Task: estimate the r²SCAN+rVV10 result for triclinic HgC2NH2I2 [P-1, No. 2].
Answer: G 5.2 GPa, modulus of elasticity in tension 13.2 GPa, lateral contraction ratio ν 0.28, crystallographic density D_x 4.81 g/cc, bulk modulus under hydrostatic loading 10.2 GPa and universal anisotropy factor A_U 2.1

Q: What does r²SCAN give for tetragonal La2Ni3CuSi4 [P-4m2, No. 115]?
A: The G is 70.6 GPa, the modulus of elasticity in tension is 179 GPa, the lateral contraction ratio ν is 0.27, the crystallographic density D_x is 6.42 g/cc, the bulk modulus under hydrostatic loading is 127 GPa and the universal anisotropy factor A_U is 0.48.

Q: What does r²SCAN+rVV10 give for NaC3H2O3N3·H2O [P-1]?
A: The G is 13.4 GPa, the modulus of elasticity in tension is 35.1 GPa, the lateral contraction ratio ν is 0.31, the crystallographic density D_x is 1.98 g/cc, the bulk modulus under hydrostatic loading is 23.1 GPa and the universal anisotropy factor A_U is 6.2.

Q: What does r²SCAN give for Ca2MgPt2 [Immm]?
A: The G is 33.4 GPa, the modulus of elasticity in tension is 87.2 GPa, the lateral contraction ratio ν is 0.31, the crystallographic density D_x is 7.47 g/cc, the bulk modulus under hydrostatic loading is 73.8 GPa and the universal anisotropy factor A_U is 0.25.

Task: estimate the r²SCAN result for tetragonal ScNb2Ga4 [I4/mmm, No. 139].
Answer: G 76.8 GPa, modulus of elasticity in tension 192 GPa, lateral contraction ratio ν 0.25, crystallographic density D_x 7.00 g/cc, bulk modulus under hydrostatic loading 130 GPa and universal anisotropy factor A_U 0.48

Q: What does r²SCAN give for cubic MgNiRuIn [F-43m, No. 216]?
A: The G is 71.5 GPa, the modulus of elasticity in tension is 184 GPa, the lateral contraction ratio ν is 0.28, the crystallographic density D_x is 8.26 g/cc, the bulk modulus under hydrostatic loading is 141 GPa and the universal anisotropy factor A_U is 0.66.

Q: What does r²SCAN give for tetragonal SrAg2GeSi [I4mm, No. 107]?
A: The G is 41.5 GPa, the modulus of elasticity in tension is 105 GPa, the lateral contraction ratio ν is 0.26, the crystallographic density D_x is 6.44 g/cc, the bulk modulus under hydrostatic loading is 73.0 GPa and the universal anisotropy factor A_U is 0.20.

Q: What does r²SCAN give for tetragonal TiMn3Ir2Al2 [P-4m2, No. 115]?
A: The G is 53.2 GPa, the modulus of elasticity in tension is 143 GPa, the lateral contraction ratio ν is 0.35, the crystallographic density D_x is 9.57 g/cc, the bulk modulus under hydrostatic loading is 154 GPa and the universal anisotropy factor A_U is 15.

Task: estimate the r²SCAN result for Sc4RhPd2Ag [R-3m].
Answer: G 42.6 GPa, modulus of elasticity in tension 114 GPa, lateral contraction ratio ν 0.34, crystallographic density D_x 6.94 g/cc, bulk modulus under hydrostatic loading 116 GPa and universal anisotropy factor A_U 0.03

Task: estimate the r²SCAN+rVV10 result for monoclinic TeSe2 [C2, No. 5].
Answer: G 13.4 GPa, modulus of elasticity in tension 33.4 GPa, lateral contraction ratio ν 0.25, crystallographic density D_x 5.48 g/cc, bulk modulus under hydrostatic loading 17.3 GPa and universal anisotropy factor A_U 5.9

Task: estimate the r²SCAN result for tetragonal Ti3Pd2 [P4/mmm, No. 123].
Answer: G 55.8 GPa, modulus of elasticity in tension 149 GPa, lateral contraction ratio ν 0.34, crystallographic density D_x 7.49 g/cc, bulk modulus under hydrostatic loading 151 GPa and universal anisotropy factor A_U 1.4

Q: What does r²SCAN give for rhombohedral Sr2CuO2Br [R-3m, No. 166]?
A: The G is 20.3 GPa, the modulus of elasticity in tension is 54.0 GPa, the lateral contraction ratio ν is 0.33, the crystallographic density D_x is 4.36 g/cc, the bulk modulus under hydrostatic loading is 53.0 GPa and the universal anisotropy factor A_U is 0.48.